[DFT (PBEsol)] NbNO5 (space group No. 129): average volume per atom = 11 A^3/atom
[MACE-MPA-0 (machine-learned potential)] RuO2 (space group P42/mnm): ΔEf = -1.2 eV atom⁻¹; vs experiment: formation enthalpy = -305 kJ/mol (tetragonal, 298 K)
[DFT-LDA] AlBN2 (space group No. 187): lowest zone-centre optic mode frequency (negative when imaginary) = -71.27 cm-1
[PET-OMat-S+D3(BJ) (machine-learned potential)] InCsP2S6 (space group No. 44): lowest zone-centre optic mode frequency (negative when imaginary) = 24.20 cm-1
[rev-vdW-DF2] BN (space group P-6m2), +3% biaxial strain in the (0001) plane (remark: doubtful): CBM effective mass = 0.83 mₑ
[DFT (r2SCAN)] Fe4CaSr3O8 (space group No. 47): magnetization M = 0.0 μ_B/atom
[r2SCAN+D3(BJ)] ordered Hg0.5Zn0.5S (space group No. 164): theoretical energy band gap = 0.8 eV
[GW (G0W0 from PBE)] zinc-blende InP (space group No. 216): theoretical energy band gap = 0.9 eV; vs experiment: band gap = 1.34 eV (zincblende, 300 K, direct)